Computed values

DFT-LDA predicts that Bi substituting for Ge in L12 Ni3Ge (Pm-3m) (1 in 8) has a density of states within about 0.4 eV of the Fermi energy of 0.654 states/eV per atom.

DFT-LDA predicts that L12 TiAl3(111) surface (Pm-3m) (11.4 Å thin film) has a density of states within about 0.2 eV of the Fermi energy of 0.398 states/eV per atom.

DFT (PBEsol) gives neutral interstitial N (N_i) in Be2Hf (P6/mmm) (36-atom simulation cell) a density of states within about 0.4 eV of the Fermi energy of 0.522 states/eV per atom.

HSE06 hybrid DFT predicts that TiSiO4 (P63mc) has a calculated minimum direct band gap of 5.935 eV.